NiRe3Y2Si4 (space group P-4m2) by DFT (r2SCAN) → volume 16.5 Å3/atom
RhNi2Al4 (space group C2/m) by DFT (r2SCAN) → lattice parameter a 7.055 Å, b-axis lattice constant 4.073 Å, length of lattice vector c 6.960 Å, ρ 5.790 g/cm³, mean nearest-neighbor separation 2.437 Å, average distance from Rh to its 14 nearest neighbors 2.665 Å
Ni2InSn2 (space group Pmmn), (100) surface, 8.8 Å film by DFT (PBEsol) → workfunction 4.44 eV
PtTe5 (space group P2/m) by SevenNet-l3i5 (machine-learned potential) → volume 29.7 Å3/atom
Zn2Pt3Ti2 (space group R-3m), Ga replacing Zn (Ga_{Zn}), 1 out of 8 by mBEEF (remark: doubtful: it includes the strain energy of another functional's geometry) → substitutional energy -0.15 eV
Zn4CdS4Se(100) slab (space group I-4m2), film 3.9 angstroms in thickness by r2SCAN+D4 → electron affinity 3.27 eV
CaMnSb2 (space group P4/nmm), neutral Sb vacancy (8-fold site), 32-atom cell by DFT (PBEsol) (remark: not the ground state; doubtful: it relaxed to a cell whose proportions differ from the given one's by over 8%) → average DOS within approximately ±0.4 eV of the Fermi level 0.747 states/eV per atom, spin polarization near EF -9.39 %, total spin moment per cell 25.76 μ_B, maximum spin magnetic moment on a single atom 3.287 μ_B
Sc8Se6Te5S (space group Pm) by HSE03 → calculated Eg 1.00 eV
Cd3MgSeTe3 (space group P3m1) by SevenNet-0 (machine-learned potential) → bulk modulus B0 37 GPa
Hf2Cu2Ga (space group P4/mbm), (101) surface, 13.2 Å film by HISS → workfunction 3.63 eV
NiPtGe2(010) slab (space group P21/m), film 5.4 angstroms in thickness by PBEsol+DMFT → maximum dynamically screened moment of a d shell in the paramagnetic state 0.047 μ_B, maximum equal-time d-shell moment 0.982 μ_B, mass enhancement m*/m 1.102
ScAu8Ga2 (space group P-1), (010) surface, 9.8 Å film by DFT (PBEsol) → mean nearest-neighbor separation 2.649 Å, z_max − z_min of the slab's atomic positions 8.502 Å, shortest interatomic distance d_min 2.537 Å